AlN in the P63mc structure containing 6.7×10²⁰ sulfur impurities per cubic centimeter on 1.39% of the nitrogen lattice positions, neutral dopant superlattice, lattice fixed at the undoped r2SCAN value, C_s site, without SOC / LAK on r2SCAN geometries (remark: not checked against measurements) / impurity scattering potential for electrons (rms matrix element times cell volume) at q = 0.42 Å⁻¹ and 0.50 eV from the conduction band edge 87 eV Å³
hydroxylated monoclinic-phase HfO2(-111) at 2.3 terminal plus 2.3 bridging OH per nm², reaction O-H* + ZrBr4 → O-ZrBr3* + HBr (first ligand exchange), lateral cell size 1.31 nm² / HSE06-D3(BJ)//r2SCAN+rVV10 / calculated thin-slab band gap including surface states before the reaction 5.93 eV / slab HOMO energy vs. vacuum before reaction -7.75 eV / position of the initial slab's lowest empty electronic state relative to E_vac -1.82 eV
pre-reactive complex in the gas-phase reaction of Ti(CH3)Cl3 with (CH3)2NNH2 forming Ti(CH3N(CH3)NH)Cl3 and CH4, spin singlet / ωB97X-D3(BJ) / Ti–C distance (bond broken in the reaction) 2.04 Å / Mayer bond order of the Ti–C bond broken in the reaction 1.19 / H–N distance (bond broken in the reaction) 1.02 Å / Mayer bond order of the H–N bond broken in the reaction 0.97 / r_Ti–N (bond formed during the reaction) 2.38 Å / Ti-N Mayer bond order (bond formed by the reaction) 0.34
C-for-Si substitution in the near-interface region of SiO2 on polar-oriented 4H-SiC, 4H-SiC(000-1)/a-SiO2, C face, interface 2, 1.3 Å into a-SiO2, site coordinated by 4 O / HSE06 (remark: one site in one model; a metastable level; this method missed its lab check) / ε(+2/+1) − E_VBM, 4H-SiC 0.10 eV / energy of the 4H-SiC CBM above the +2/+1 transition level 3.03 eV / thermodynamic charge-state transition energy (+2/+1) measured from the valence band top of amorphous SiO2 2.40 eV / E_C − E_t (+2/+1, a-SiO2) 5.07 eV